Simulation summary

WMoRhCo5 (Amm2) / PBEsol+DMFT / max. long-lived d moment (PM state) 0.274 μ_B / max. d-shell μ_inst 1.771 μ_B / quasiparticle mass enhancement 1.512
monoclinic intermetallic Ba2Sr3Ca4 (No. 12), (100) facet, thickness t = 8.3 Å / HSE06 / E_vac − E_F 2.57 eV
ZnPS3, neutral P vacancy in a sheet, 30-atom cell / r²SCAN+D3(BJ)-ATM (remark: doubtful) / valence band maximum below the vacuum level 5.41 eV
orthorhombic intermetallic VRuPtNi (No. 47), vanadium-site Ti, 1 out of 8 / vdW-DF2 (remark: doubtful: it includes the strain energy of another functional's geometry) / substitution energy -1.18 eV
w-AlN / r2SCAN / electron effective mass 0.31 m_e
Ca4Au2Ge (R-3m) / PET-OMat-S (machine-learned potential) / lowest ω_opt(Γ) (< 0 if imaginary) 45.80 cm^-1
orthorhombic VOF2 (No. 44), two-dimensional (2D) nanosheet, 1L / rev-vdW-DF2 / electron affinity 6.16 eV
cubic rubidium lithium cadmium fluoride (Rb2LiCdF6) (No. 225) / r2SCAN / length of lattice vector a 8.395 Å
MgMnC2O6 (R-3), neutral Mg-on-Mn antisite, 40-atom cell / r2SCAN / average nearest-neighbor outward relaxation at the defect site -0.059 Å / max. displacement of host atoms 0.063 Å
trigonal magnesium lanthanum nickel phosphide (MgLaNi2P2) (No. 164), Mg-site Al, 1 out of 4 / HSE06 / substitution energy -0.16 eV
Co3AlSi5 (C2/c), (100) surface, 11.4 Å film / PET-OMat-S (machine-learned potential) / E_surf 1.63 J/m2
tetragonal zirconium silicide (Zr2Si) (No. 139), (100) facet, thickness t = 7.7 Å / PBEsol / E_vac − E_F 3.58 eV
tetragonal Hf3Zr2C2N3 (No. 107), neutral vacant N site (site 3 of 3), relative to the pure elements, supercell of 50 atoms / PBEsol / energy of formation 3.45 eV
cubic indium telluride (InTe) (No. 225), In-site Gd, 1 out of 16 / PBEsol (remark: doubtful) / substitution energy -2.14 eV
trigonal Ga7AlTe4Se4 (No. 156), Ga-site Ge (site 5 of 7), 1 out of 21 / MACE-MPA-0 (machine-learned potential) (remark: doubtful: it includes the strain energy of another functional's geometry) / substitution energy 0.56 eV
tetragonal thallium gallium selenide (TlGaSe2) (No. 140), (100) facet, thickness t = 4.0 Å / MS1 (remark: doubtful: it includes the strain energy of another functional's geometry) / E_surf 0.18 J/m2